{"formula": "the reaction CH2OH* → CHOH* + H* on Mo(321)", "xc": "RPBE//rev-vdW-DF2", "remark": "not checked against measurements", "surface reaction energy ΔE, each adsorbate in its own cell [eV]": 0.07}
{"formula": "the reaction cyclo[C(CCO)CCHCHCH]* → cyclo[C(C)CCHCHCH]* + CO* on Rh(211)", "xc": "rev-vdW-DF2", "remark": "not checked against measurements", "surface reaction energy ΔE, each adsorbate in its own cell [eV]": -0.69}
{"formula": "reaction Ru(tmm)* + O* → Ru* + CH2C(CH2)CH2O* on Ru(10-15)", "case": "tmm: trimethylenemethane", "xc": "rev-vdW-DF2", "remark": "this method puts whole depositions too far uphill", "surface reaction energy ΔE, each adsorbate in its own cell [eV]": 1.14}
{"formula": "dissociation of adsorbed SiH2 into adsorbed SiH and H on Ir(211)", "xc": "RPBE//rev-vdW-DF2", "remark": "not checked against measurements", "surface reaction energy ΔE, each adsorbate in its own cell [eV]": -1.61}
{"formula": "amorphous SiO2 with 4.1 OH/nm²", "case": "reaction O-H* + MoCl5 → O-MoCl4* + HCl at a full inhibitor layer of (3-aminopropyl)triethoxysilane (bound by APTES + H* → SiC7H18NO2* + C2H6O; 1.4 per nm²), 1.45 nm² cell", "xc": "optB88-vdW//r2SCAN+rVV10", "remark": "not checked against measurements; one patch of a glass that a learned potential made; the slab has a lower form", "E(adsorbed products) − E(separated reactants) [eV]": -0.02}
{"formula": "bare copper(111)", "case": "reaction [C6H13S]* + HfCl4 → Cl* + [C6H13S]HfCl3 at a full inhibitor layer of hexanethiol (bound by HexSH → C6H13S* + ½ H2; 6.1 per nm²), less one molecule per cell,, 1.48 nm² cell", "xc": "r2SCAN+rVV10", "remark": "not checked against measurements", "ΔE_rxn (separated reactants → separated products) [eV]": 1.15}
{"formula": "fluorinated α-Al2O3(1-102), with 8.2 terminal F and 8.2 bridging F per nm²", "case": "etch step *AlF3 + HCl(g) → *AlF3-Cl + H (on 1 O) (HCl splitting its H-Cl bond), 1.22 nm² cell", "xc": "r2SCAN+rVV10", "remark": "not checked against measurements; a surface atom is also pulled from its site; other bonds change too; the product isn't quite the equation's; the surface is metastable, as it has a lower form", "E(product) − E(separated reactants) [eV]": -1.30}
{"formula": "NH2/NH-terminated amorphous Si3N4 (4.3 NH2/nm², 4.3 NH/nm²)", "case": "reaction N-H* + BCl3 → N-BCl2* + HCl, 1.16 nm² cell", "xc": "ωB97M-V//r2SCAN+rVV10", "remark": "not checked against measurements; its edge-sharing tetrahedra may be unusually reactive; one patch of a glass that a learned potential made; the adsorbed by-product has given its proton to another atom; the slab has a lower form", "E(adsorbed products) − E(separated reactants) [eV]": -1.45, "product desorption energy [eV]": 0.77}